TaNbO5 in Pm, neutral vacant oxygen site (Va_O) (site 5 of 5), 28-site supercell; DFT (PBE) (remark: doubtful: the moment doesn't fit the electron count, so bands are partly filled on this k-mesh); calculated maximum gap around the Fermi energy 2.076 eV; calculated electronic gap between occupied and empty levels 0.000 eV
BaSrPt2Sb6 in C2; DFT (PBE); DOS within ~0.4 eV of E_F 0.457 states/eV per atom
monoclinic HfO2 in P21/c, neutral O vacancy (3-fold site), 24-atom cell, Hf-rich; PET-MAD-S 1.6 (machine-learned potential); energy of formation 1.7 eV
2H-tungsten diselenide, neutral vacant tungsten site (Va_W), +0.8% biaxial strain in the (0001) plane, 24-atom supercell; DFT (PBE) (remark: doubtful: the moment doesn't fit the electron count, so bands are partly filled on this k-mesh); net μ_spin per cell 0.689 μB; highest spin magnetic moment among all atomic sites 0.103 μB
ordered Mg0.6Zn0.4S in I4/mmm, neutral vacant magnesium site (Va_Mg) (site 2 of 2), 50-site supercell; DFT (PBE); calculated maximum gap around the Fermi energy 1.131 eV; calculated electronic gap between occupied and empty levels 0.000 eV
SnSi2Ge3 in Cm, Al substituting for Si (site 2 of 3), 25% Al; mBJ; calculated maximum gap around the Fermi energy 0.842 eV; calculated electronic gap between occupied and empty levels 0.000 eV
ordered Hf0.5Zr0.5O2 in P21/m, bismuth dopant on a hafnium site (Bi_Hf), site fraction 1/4; DFT (PBEsol) (remark: doubtful: the moment doesn't fit the electron count, so bands are partly filled on this k-mesh); net μ_spin per cell 0.682 μB; highest spin magnetic moment among all atomic sites 0.125 μB
Rb4IrAuC4 in P-3m1, (11-20) surface, 8.3 Å slab; DFT (PBE); average nearest-neighbor distance 2.116 angstrom; film thickness t from the outermost nuclear positions 5.685 angstrom; shortest interatomic contact 1.278 angstrom